When NbSSe [Cm] is calculated with PBE+D3(BJ), the volumetric mass density is 5.707 g/cm³, the nearest-neighbor distance averaged over all atoms is 2.498 Å, the lattice parameter a is 12.24 Å, the b lattice parameter is 3.366 Å, the cell length c is 5.839 Å and the lattice parameter β (conventional cell) is 99.31 deg.
We ran PET-OMat-S (machine-learned potential) on Ta2CN [P-62m] (superlattice with 1/1 periodicity) and found that its average volume per atom is 11.9 A^3/atom.
When a nanosheet of ZrTe2 (bilayer, parallel stacking, Te over Zr) is calculated with rev-vdW-DF2, the E_vac − E_F is 5.10 eV.
When SiGeO4 [F-43m] (superlattice with 1/1 periodicity) is calculated with GGA-PBEsol (remark: doubtful), the hole effective mass (harmonic mean over directions) is 1.695 m0.
When Sn2Ni2Cu3Ag [Pmm2] is calculated with r²SCAN, the E_f is 0.05 eV/atom.
When a sheet of B2CTe (two layers, parallel, B over Te) is calculated with rev-vdW-DF2, the lattice parameter a is 3.069 Å, the nearest-neighbor distance averaged over all atoms is 1.803 Å, the separation of the outermost nuclei along the surface normal is 9.360 Å and the interlayer separation d (center to center) is 6.239 Å.
When a nanosheet of HfSTe (180°-twisted bilayer, S-on-S stacking) is calculated with optB86b-vdW, the DOS near E_F (about ±0.2 eV) is 0.220 states/eV per atom.
When PtNiFe4B6 [C2/m] (superlattice with 2/2 periodicity) is calculated with GGA-PBE, the average volume per atom is 8.4 A^3/atom.